Q: What does HSE06 ΔSCF on r²SCAN+rVV10 geometries give for a C atom (bonded to H, O and C, and to N of the surface) of intact adsorbed butanal on NH$_2$/NH-terminated a-Si$_3$N$_4$ (4.3 NH$_2$ nm⁻², 4.3 NH nm⁻²) (coverage = 0.86/nm2) (remark: not checked against measurements; one small patch, and a learned potential made the glass; the surface is metastable, as it has a lower form; at best metastable, as a reacted form is lower)?
A: The core-level C 1s binding-energy shift (relative to C bonded to H, O and C in gaseous butanal) is -2.54 eV.

Q: What does PBEsol ΔSCF on r²SCAN+rVV10 geometries give for a C atom (in C2F3O2; bonded to 3 F and C) of reacted CF3COOH (split into C2F3O2 (on Zr) and H (on O)) on hydroxylated m-ZrO$_2$($\bar{1}$11) at a bridging OH coverage of 4.5 nm⁻² (coverage = 0.75/nm2) (remark: not checked against measurements; other products may be lower; less sure, as electrons probably drifted into a level that the hole pulls down)?
A: The ΔE$_B$(C 1s) relative to C coordinated by 3 F and one C in CF$_3$COOH gas is -1.68 eV.

Q: What does r²SCAN ΔSCF on r²SCAN+rVV10 geometries give for a C atom (in C3H7O2Si; bonded to 3 H and Si; one of 2 alike) of the adsorbed product of the step O-SiMe2(NMe2)* + HCOOH → O-SiMe2(O2CH)* + HNMe2 (earlier: SiMe2(NMe2)2 binds at O-H and loses NMe2 as HNMe2) on low-cristobalite SiO$_2$ (101) facet terminated by single silanols at 4.9/nm² (coverage = 0.61/nm2) (remark: not checked against measurements; the product may have lower forms)?
A: The C 1s CLS (ref.: C bonded to 3 H and 1 Si in BDMADMS gas) is 0.50 eV, the initial-state shift ΔE$_{init}$(C 1s) relative to C bonded to 3 H and Si in a free SiMe2(NMe2)2 molecule is 0.92 eV and the core-hole screening component of the C 1s XPS chemical shift (relative to C with 3 H and one Si as bonded neighbors in SiMe2(NMe2)2 vapor) is -0.42 eV.

Task: estimate the r²SCAN ΔSCF on r²SCAN+rVV10 geometries result for a C atom (bonded to H and 2 C; one of 2 alike) of intact adsorbed benzene on bare Si(100), with buckled dimers (p(2×2)) (coverage 0.85 per nm²) (remark: not checked against measurements).
Answer: core-level C 1s binding-energy shift (relative to C bonded to H and 2 C in gaseous C6H6) -1.26 eV, initial-state part of the C 1s shift (relative to C bonded to H and 2 C in gaseous C6H6) 0.70 eV and final-state (screening) part of the C 1s shift (relative to C bonded to H and 2 C in gaseous C6H6) -1.96 eV